Computed values

When LiTi₃S₆ [No. 164] is calculated with r2SCAN+rVV10, the modulus of elasticity in shear is 35 GPa and the E is 85 GPa.

We ran the study of adsorption in BEEF-vdW (on RPBE's structures) on Sc₂Pd (111) [No. 227] and found that its BEEF-vdW ensemble spread of the O* binding energy is 0.38 eV, its BEEF-vdW uncertainty in the adsorption energy of CO is 0.25 eV and its BEEF-vdW ensemble uncertainty in the adsorption energy difference between O and CO is 0.36 eV.

We ran r²SCAN on ScCoAl₅ [No. 123] and found that its formation energy is -0.48 eV atom⁻¹.

When ZnC₄N₂H₁₄Cl₄ [No. 14] is calculated with G0W0@r2SCAN, the computed G₀W₀ gap is 6.80 eV.

We ran r2SCAN+rVV10 on Cs₂PbBi₂ (010) [No. 72] and found that its VBM depth below vacuum is 2.99 eV.

We ran a search for surface states (r2SCAN) on Cu2InAlS4 [I-4] (remark: may differ on a face or cut of like energy) and found that its computed extent of unoccupied surface states into the band gap is 0.00 eV, its computed extent of occupied surface states into the band gap is 0.00 eV and its computed total extent of surface states into the band gap is 0.00 eV.

We ran r2SCAN+U ΔSCF, scaled to measurement on BaSeO3 [P21/m] and found that its estimated lowest 4f→5d absorption energy of Ce³⁺ is 3.91 eV.

We ran r²SCAN on AgCuZnSiTeS₃ (010) [No. 1] and found that its surface energy σ is 0.41 J m⁻².

When NaAlSeS [I212121] is calculated with r²SCAN, the formation energy is -1.33 eV atom⁻¹.

We ran r²SCAN on a Sᵢ center in miassite (Rh₁₇S₁₅) and found that its binding energy of an extra sulfur atom to the host lattice is -0.36 eV, its relaxation volume of one S interstitial is 13.2 Å³ and its change in the cell's net magnetic moment due to a single sulfur interstitial is 0.00 Bohr magnetons.

We ran RPBE on Zr₅ZnSb₃ (101̄0) [No. 193] and found that its hydrogen adsorption energy calculated with the RPBE functional is -0.96 eV.

When BaSb₂O(BO₃)₂ [No. 176] is calculated with r2SCAN+rVV10, the mass density is 5.19 g/cc, the E_hull (compound itself excluded from the hull) is 80 meV atom⁻¹ and the cohesive energy (E_coh) is 5.62 eV atom⁻¹.